Computed values

formula & case & theory & remark & hafnium 4f7/2 core-electron binding energy shift (ΔCEBE) from the same level in the substrate [eV] \\
\hline
a-HfO2 (6.7 OH/nm²) & surface Hf atom (bonded to 7 O, and to Cl of the adsorbate; 3.3 Å below the adsorbate-free surface's top heavy atom) beside intact adsorbed SiMe2Cl2, 0.84 nm⁻² coverage & PBEsol ΔSCF on r2SCAN+rVV10 geometries & its lab check passed, but had no case like this; one small patch, and a learned potential made the glass; at best metastable, as a reacted form is lower; a bond of the surface opens; less sure for a transition metal in a compound & 0.37 \\